Within r2SCAN, cobalt ruthenium selenide (Co8RuSe8) [Fm-3m, cubic] is found to have a mean Bader basin volume (Co) of 12.0 Å³, a mean Bader basin volume (Ru) of 15.9 Å³ and a mean Bader basin volume (Se) of 21.5 Å³.

Within r2SCAN, MoFeNi2 [I4/mmm] is found to have a mean Bader basin volume (Mo) of 13.6 Å³, a mean Bader basin volume (Fe) of 10.8 Å³ and a mean Bader basin volume (Ni) of 11.7 Å³.